crystal, case, functional, remark, reverse E_a relative to isolated adsorbed products [eV]
bond cleavage in SiH₄* to yield SiH₃* and H* on Rh(111) with an acetylacetonate adlayer of 1.3 ligands nm⁻², "1.57 nm² cell, acac: acetylacetonate", RPBE//rev-vdW-DF2, "a bond is so stretched that an adsorbate may be little more than its pieces; an adsorbed state may be short-lived; the path may rise further; only an estimate, as no saddle converged; further bonds break past the saddle", 2.01